Simulation summary

Within DFT (r2SCAN), Ta4Ru3Co (I4/mmm) is found to have a lattice constant a of 4.333 Å, a lattice constant c of 13.22 Å, a density of 14.54 g/cm³ and a mean distance to the nearest neighbour of 2.712 Å.

Ta2CrOs (P4/mmm) was studied in OFR2, where its density of states within about 0.2 eV of the Fermi level equals 0.332 states/eV per atom and its mean Fermi velocity equals 3.949 10⁵ m/s.

Within PET-OMAD-S (machine-learned potential), Hf2Ti2In (Pmmm) (ε_biax = +2% in the (001) plane) is found to have an energy relative to the unstrained cell of 7.063 meV/atom and a mean in-plane stress, positive in tension of 2.892 GPa.

Ti5ZnGe2 (I4/mmm) was studied in SevenNet-0 (machine-learned potential), where its elastic constant C44 equals 45.59 GPa, its Poisson's ratio (Hill average) equals 0.437, its longitudinal speed of sound in a polycrystal equals 4.989 km/s, its transverse speed of sound in a polycrystal equals 1.664 km/s and its elastic Debye temperature equals 224.5 K.